Simulation summary

crystal & space group & functional & result \\
\hline
AlMoSbO₆ & P3̄1c & DFT (r2SCAN) & bulk modulus B0 229 GPa \\
MgSnTe₂ & R3̄m & r²SCAN+rVV10 & centre of gravity of the occupied Te 5p states with respect to the Fermi energy -3.32 eV \\